C-type yttria, substitutional copper impurity at the yttrium site (Cu_Y), Y site type: 6 × O at mean 2.28 Å, spin polarization 2 μB at q = 0 and 1 μB at q = -1, metastable minimum used for q = 0
functional: HISS
remark: such barriers missed their lab check, and real ones can be far lower
classical capture barrier from the configuration-coordinate curves (electron capture at charge 0): 2.10 eV
Marcus capture barrier (electron capture at charge 0): 2.07 eV

rhombohedral LaAlO3 (R-3c), Bi on Al's site, net spin 0 μB at charge +2 and 1 μB at charge +1
functional: r²SCAN
remark: one charge is never the lowest (negative U); from an extrapolated curve; such barriers missed their lab check, and real ones can be far lower
classical capture barrier from the configuration-coordinate curves (electron capture at charge +2): 0.11 eV

zinc blende gallium phosphide (F-43m, cubic), substitutional antimony impurity at the gallium site (Sb_Ga), total magnetic moment 0 μB for q = +2 and 1 μB for q = +1
functional: r²SCAN
remark: from an extrapolated curve; such barriers missed their lab check, and real ones can be far lower
classical capture barrier from the configuration-coordinate curves (electron capture at charge +2): 1.31 eV

diamond-cubic Ge (Fd-3m), As on Ge's site next to P on Ge's site, net spin 0 μB at charge +2 and 1 μB at charge +1
functional: HISS
remark: the pair isn't bound at some charges; from an extrapolated curve; such barriers missed their lab check, and real ones can be far lower
classical capture barrier from the configuration-coordinate curves (electron capture at charge +2): 0.21 eV
Marcus capture barrier (electron capture at charge +2): 0.07 eV
Marcus capture barrier (hole capture at charge +1): 0.00 eV

α-quartz SiO2 (P3221), P on Si's site next to interstitial H, net spin 1 μB at charge +1 and 0 μB at charge 0, in a metastable form at charge +1
functional: r²SCAN
remark: one charge is never the lowest (negative U); one vibration describes it poorly; from an extrapolated curve; such barriers missed their lab check, and real ones can be far lower
classical capture barrier from the configuration-coordinate curves (hole capture at charge 0): 0.11 eV
Marcus capture barrier (hole capture at charge 0): 0.15 eV

3C-silicon carbide, substitutional aluminum impurity at the silicon site (Al_Si), total magnetic moment 1 μB for q = 0 and 0 μB for q = -1
functional: DD-r2SCAN
remark: from an extrapolated curve; such barriers missed their lab check, and real ones can be far lower
classical capture barrier from the configuration-coordinate curves (hole capture at charge -1): 0.01 eV
Marcus capture barrier (hole capture at charge -1): 0.00 eV

β-gallium(III) oxide, substitutional molybdenum impurity at the gallium site (Mo_Ga), 6-coordinate Ga site, mean Ga–O bond length 2.00 Å, spin-only moments 2 μB (charge +1) and 3 μB (charge 0)
functional: HSE06
remark: from an extrapolated curve; such barriers missed their lab check, and real ones can be far lower
classical capture barrier from the configuration-coordinate curves (electron capture at charge +1): 0.00 eV

zinc blende indium phosphide, indium on the phosphorus site (In_P), total magnetic moment 2 μB for q = +2 and 3 μB for q = +1
functional: r²SCAN
remark: the spin is unsure; from an extrapolated curve; such barriers missed their lab check, and real ones can be far lower
classical capture barrier from the configuration-coordinate curves (electron capture at charge +2): 0.27 eV
Marcus capture barrier (electron capture at charge +2): 0.78 eV
Marcus capture barrier (hole capture at charge +1): 0.05 eV

baddeleyite-type hafnia, substitutional titanium impurity at the hafnium site neighboring an oxygen vacancy defect (Ti_Hf–v_O), 4-coordinate O site, mean O–Hf bond length 2.20 Å, spin-only moments 1 μB (charge -1) and 2 μB (charge -2)
functional: HISS
remark: such barriers missed their lab check, and real ones can be far lower
classical capture barrier from the configuration-coordinate curves (electron capture at charge -1): 0.00 eV
Marcus capture barrier (electron capture at charge -1): 0.00 eV

baddeleyite (zirconium dioxide), substitutional carbon impurity at the oxygen site (C_O), O site type: 3 × Zr at mean 2.09 Å, spin polarization 1 μB at q = +5 and 0 μB at q = +4, metastable minimum used for q = +5
functional: r²SCAN
remark: it has rearranged away from the named sites; one charge is never the lowest (negative U); such barriers missed their lab check, and real ones can be far lower
classical capture barrier from the configuration-coordinate curves (electron capture at charge +5): 2.21 eV

h-BN (P63/mmc), interstitial H, net spin 1 μB at charge 0 and 0 μB at charge -1
functional: HSE06
remark: one charge is never the lowest (negative U); from an extrapolated curve; such barriers missed their lab check, and real ones can be far lower
classical capture barrier from the configuration-coordinate curves (electron capture at charge 0): 0.76 eV

corundum (aluminum oxide), platinum interstitial (Pt_i), spin-polarized, total moment 1 μB at charge state -1 and 0 μB at charge state -2, not the lowest-energy structure but a metastable one at charge state -1
functional: HSE06
remark: one charge is never the lowest (negative U); one vibration describes it poorly; such barriers missed their lab check, and real ones can be far lower
classical capture barrier from the configuration-coordinate curves (electron capture at charge -1): 0.34 eV
Marcus capture barrier (electron capture at charge -1): 0.27 eV
Marcus capture barrier (hole capture at charge -2): 0.64 eV

zincite (zinc oxide), substitutional silver impurity at the zinc site neighboring a zinc vacancy defect (Ag_Zn–v_Zn), total magnetic moment 2 μB for q = +1 and 1 μB for q = 0
functional: DD-r2SCAN
remark: the spin is unsure; the carrier changes its orbital on the way; from an extrapolated curve; such barriers missed their lab check, and real ones can be far lower
classical capture barrier from the configuration-coordinate curves (hole capture at charge 0): 0.00 eV

wurtzite aluminum nitride (P63mc, hexagonal), substitutional gallium impurity at the aluminum site neighboring an aluminum vacancy defect (Ga_Al–v_Al), total magnetic moment 3 μB for q = 0 and 2 μB for q = -1
functional: HISS
remark: from an extrapolated curve; such barriers missed their lab check, and real ones can be far lower
classical capture barrier from the configuration-coordinate curves (hole capture at charge -1): 1.15 eV

bixbyite scandia, scandium vacancy defect (v_Sc), 6-coordinate Sc site, mean Sc–O bond length 2.12 Å, spin-only moments 1 μB (charge 0) and 0 μB (charge -1)
functional: DD-r2SCAN
remark: one charge is never the lowest (negative U); from an extrapolated curve; such barriers missed their lab check, and real ones can be far lower
classical capture barrier from the configuration-coordinate curves (hole capture at charge -1): 0.17 eV

rutile germania, substitutional cobalt impurity at the germanium site (Co_Ge), spin-polarized, total moment 2 μB at charge state -1 and 3 μB at charge state -2, not the lowest-energy structure but a metastable one at charge state -1
functional: HISS
remark: a lower electronic state was found; such barriers missed their lab check, and real ones can be far lower
classical capture barrier from the configuration-coordinate curves (electron capture at charge -1): 0.09 eV
Marcus capture barrier (electron capture at charge -1): 0.11 eV
Marcus capture barrier (hole capture at charge -2): 0.69 eV